DFT results

MoWTi2C4 (C2/m), (001) in-plane biaxial strain of +3% | r2SCAN | calculated band-gap energy: 0.00 eV
AgLaO2 (R-3m), under 10 GPa pressure | PBEsol | calculated band-gap energy: 2.84 eV
SnGe2Te3 (Cm), (100) in-plane biaxial strain of -2% | HSE06@PBE | calculated band-gap energy: 0.29 eV
W2S3Se (P3m1) | HSE06@PBE | calculated band-gap energy: 1.26 eV